BPd6Y2 (#166)
functional: DFT-PBEsol
cell volume per atom: 16 Å^3/atom

CsHf15N18 (#189)
functional: r2SCAN+rVV10
cell volume per atom: 14 Å^3/atom

Cr2O7Ti2 (#2)
functional: r2SCAN+U
cell volume per atom: 10 Å^3/atom

Al3Sc2W (#123)
functional: DFT-r2SCAN
cell volume per atom: 18 Å^3/atom